{"formula": "Mn4FeGe (010)", "sg": "Cmmm, No. 65", "xc": "r²SCAN", "remark": "on the Mn side of (010), next to Mn", "r²SCAN barrier height ΔE‡ for dissociating adsorbed NH3 [eV]": 0.99, "ΔE‡_diss from NH3(g) (r²SCAN) [eV]": 0.31, "adsorption energy ΔE_ads of NH3 dissociated into neighboring fragments, calculated with r2SCAN [eV]": -1.19, "NH3 dissociation TS energy (r2SCAN) [eV]": 0.313}
{"formula": "BaZnIn3 (112)", "sg": "I4mm, No. 107", "xc": "r²SCAN", "remark": "on the In side of (112), next to Ba and In", "r²SCAN barrier height ΔE‡ for dissociating adsorbed NH3 [eV]": 1.50, "ΔE‡_diss from NH3(g) (r²SCAN) [eV]": 0.86, "adsorption energy ΔE_ads of NH3 dissociated into neighboring fragments, calculated with r2SCAN [eV]": -0.23, "NH3 dissociation TS energy (r2SCAN) [eV]": 0.857}
{"formula": "Zr3Cu4Ge2 (11-20)", "sg": "P-62m, No. 189", "xc": "r²SCAN", "remark": "on the Zr2Cu side of (11−20), N next to Zr, H to Cu and Zr", "r²SCAN barrier height ΔE‡ for dissociating adsorbed NH3 [eV]": 0.64, "adsorption energy ΔE_ads of NH3 dissociated into neighboring fragments, calculated with r2SCAN [eV]": -2.05, "NH3 dissociation TS energy (r2SCAN) [eV]": -0.627}
{"formula": "Tb2Ta2C3 (001)", "sg": "C2/m, No. 12", "xc": "r²SCAN", "remark": "on the C side of (001), N next to Tb, H to C and Tb", "r²SCAN barrier height ΔE‡ for dissociating adsorbed NH3 [eV]": 0.48, "NH3 dissociation TS energy (r2SCAN) [eV]": -0.437}
{"formula": "MnFe2Ge3", "sg": "Cmmm", "case": "(001) surface", "xc": "r²SCAN", "remark": "on the MnFe2Ge side of (001), N next to Mn, H to Fe and Mn", "r²SCAN barrier height ΔE‡ for dissociating adsorbed NH3 [eV]": 0.97, "ΔE‡_diss from NH3(g) (r²SCAN) [eV]": 0.41, "NH3 dissociation TS energy (r2SCAN) [eV]": 0.41}
{"formula": "CrB-type PrNi (010)", "xc": "r²SCAN", "remark": "on (010), N next to Pr, H to Ni and Pr", "r²SCAN barrier height ΔE‡ for dissociating adsorbed NH3 [eV]": 0.65, "adsorption energy ΔE_ads of NH3 dissociated into neighboring fragments, calculated with r2SCAN [eV]": -1.77, "NH3 dissociation TS energy (r2SCAN) [eV]": -0.011}
{"formula": "Heusler Co2VAl (110)", "xc": "r²SCAN", "remark": "on (110), N next to Co and V, H to Co", "r²SCAN barrier height ΔE‡ for dissociating adsorbed NH3 [eV]": 0.81, "NH3 dissociation TS energy (r2SCAN) [eV]": -0.341}
{"formula": "ZrMnSi (101)", "sg": "Pnma, No. 62", "xc": "r²SCAN", "remark": "on (101), N next to Mn and Zr, H to Mn", "r²SCAN barrier height ΔE‡ for dissociating adsorbed NH3 [eV]": 0.85, "NH3 dissociation TS energy (r2SCAN) [eV]": -0.417}
{"formula": "Ni3Cu4Zn", "sg": "C2/m", "case": "(31-1) surface", "xc": "r²SCAN", "remark": "on (31−1), next to Ni", "r²SCAN barrier height ΔE‡ for dissociating adsorbed NH3 [eV]": 1.21, "ΔE‡_diss from NH3(g) (r²SCAN) [eV]": 0.29, "NH3 dissociation TS energy (r2SCAN) [eV]": 0.289}
{"formula": "La5As4Se (010)", "sg": "Immm, No. 71", "xc": "r²SCAN", "remark": "on (010), nearest to As and La", "r²SCAN barrier height ΔE‡ for dissociating adsorbed NH3 [eV]": 1.34, "ΔE‡_diss from NH3(g) (r²SCAN) [eV]": 0.51, "adsorption energy ΔE_ads of NH3 dissociated into neighboring fragments, calculated with r2SCAN [eV]": 0.46, "NH3 dissociation TS energy (r2SCAN) [eV]": 0.509}
{"formula": "Dy3Cu4Sn4", "sg": "Immm", "case": "(011) surface", "xc": "r²SCAN", "remark": "on (011), N next to Dy, H to Dy and Sn", "r²SCAN barrier height ΔE‡ for dissociating adsorbed NH3 [eV]": 1.24, "ΔE‡_diss from NH3(g) (r²SCAN) [eV]": 0.04, "adsorption energy ΔE_ads of NH3 dissociated into neighboring fragments, calculated with r2SCAN [eV]": -0.41, "NH3 dissociation TS energy (r2SCAN) [eV]": 0.04}
{"formula": "FeGa4Al", "sg": "I4/mcm", "case": "(110) surface", "xc": "r²SCAN", "remark": "on the first side of (110), N next to Al, H to Fe", "r²SCAN barrier height ΔE‡ for dissociating adsorbed NH3 [eV]": 1.07, "ΔE‡_diss from NH3(g) (r²SCAN) [eV]": 0.36, "NH3 dissociation TS energy (r2SCAN) [eV]": 0.364}
{"formula": "Ca9Sn3O2 (01-12)", "sg": "P-3m1, No. 164", "xc": "r²SCAN", "remark": "on (01−12), N next to Ca, H to Ca and O", "r²SCAN barrier height ΔE‡ for dissociating adsorbed NH3 [eV]": 0.49, "NH3 dissociation TS energy (r2SCAN) [eV]": -0.394}
{"formula": "Y3SnSe2 (10-1)", "sg": "C2/c, No. 15", "xc": "r²SCAN", "remark": "on (10−1), N next to Y, H to Sn and Y", "r²SCAN barrier height ΔE‡ for dissociating adsorbed NH3 [eV]": 1.24, "ΔE‡_diss from NH3(g) (r²SCAN) [eV]": 0.19, "adsorption energy ΔE_ads of NH3 dissociated into neighboring fragments, calculated with r2SCAN [eV]": -0.35, "NH3 dissociation TS energy (r2SCAN) [eV]": 0.195}
{"formula": "SrCuSn3 (131)", "sg": "Cmmm, No. 65", "xc": "r²SCAN", "remark": "on (131), N next to Sr, H to Sn and Sr", "r²SCAN barrier height ΔE‡ for dissociating adsorbed NH3 [eV]": 1.54, "ΔE‡_diss from NH3(g) (r²SCAN) [eV]": 0.75, "NH3 dissociation TS energy (r2SCAN) [eV]": 0.75}
{"formula": "Hf3Ni4Ge4", "sg": "Immm", "case": "(011) surface", "xc": "r²SCAN", "remark": "on (011), N next to Hf, H to Hf and Ni", "r²SCAN barrier height ΔE‡ for dissociating adsorbed NH3 [eV]": 1.07, "NH3 dissociation TS energy (r2SCAN) [eV]": -0.385, "adsorption energy ΔE_ads of NH3 dissociated into neighboring fragments, calculated with r2SCAN [eV]": -0.85}